Task: estimate the r²SCAN result for La3Pd3Bi4 (space group I-43d, cubic).
Answer: magnetic moment 0.00 μ_B/atom

Task: estimate the GGA-PBEsol result for LaNiReO6 (space group P21/m, monoclinic).
Answer: magnetic moment 0.00 μ_B/atom

Task: estimate the r²SCAN result for KNa2Zn3P3 (space group P63/mmc).
Answer: magnetic moment 0.00 μ_B/atom

Q: What does r²SCAN+U give for Ag3V2F14 (space group R-3m) (remark: the magnetic order is undecided)?
A: The magnetic moment is 0.05 μ_B/atom.

Task: estimate the GGA-PBE result for FeTiTaO6 (space group P42nm, tetragonal).
Answer: magnetic moment 0.00 μ_B/atom

Q: What does r²SCAN give for Li3RuO4 (space group P2/c)?
A: The magnetic moment is 0.00 μ_B/atom.

Q: What does GGA-PBE give for LaYSc2O6 (space group P21/m, monoclinic)?
A: The magnetic moment is 0.00 μ_B/atom.

Task: estimate the r²SCAN+rVV10 result for Ca(N3)2 (space group Fddd, orthorhombic).
Answer: magnetic moment 0.00 μ_B/atom

Task: estimate the r²SCAN+rVV10 result for CsZnCl3 (space group Pm-3m).
Answer: magnetic moment 0.00 μ_B/atom

Q: What does r²SCAN give for Lu2CoGe2 (space group C2/m, monoclinic)?
A: The magnetic moment is 0.00 μ_B/atom.

Task: estimate the r²SCAN result for LiMnCo2 (space group Fm-3m, cubic).
Answer: magnetic moment 0.00 μ_B/atom

Q: What does r²SCAN give for YMg2NbO6 (space group R3)?
A: The magnetic moment is 0.00 μ_B/atom.

Task: estimate the r²SCAN result for NbVO5 (space group Pmn21, orthorhombic).
Answer: magnetic moment 0.00 μ_B/atom

Task: estimate the GGA-PBE result for RbMnVS4 (space group I-4, tetragonal).
Answer: magnetic moment 0.00 μ_B/atom

Q: What does r²SCAN give for LiCo2AsO6 (space group C2/m, monoclinic)?
A: The magnetic moment is 0.00 μ_B/atom.

Q: What does r²SCAN+rVV10 give for Cs2HgZnCl6 (space group Fm-3m, cubic)?
A: The magnetic moment is 0.00 μ_B/atom.

Q: What does r²SCAN give for CaIr2Ge2 (space group I4/mmm)?
A: The magnetic moment is 0.00 μ_B/atom.

Task: estimate the r²SCAN result for RbCr2RuO8 (space group C2/m, monoclinic).
Answer: magnetic moment 0.00 μ_B/atom

Q: What does r²SCAN+rVV10 give for beta-Zn2V2O7?
A: The magnetic moment is 0.00 μ_B/atom.

Task: estimate the GGA-PBE result for FeSnSe2 (space group P21/c, monoclinic).
Answer: magnetic moment 0.00 μ_B/atom

Q: What does r²SCAN+rVV10 give for LiFeS2 (space group P1, triclinic)?
A: The magnetic moment is 0.00 μ_B/atom.

Q: What does r²SCAN give for BaCo2P2 (space group I4/mmm, tetragonal) (remark: the magnetic order is undecided)?
A: The magnetic moment is 0.21 μ_B/atom.

Task: estimate the vdW-DF3-opt2 result for LuBiSe3 (space group R3m, rhombohedral).
Answer: magnetic moment 0.00 μ_B/atom

Task: estimate the r²SCAN+U result for MnFe2GeO6 (space group R-3, rhombohedral).
Answer: magnetic moment 0.00 μ_B/atom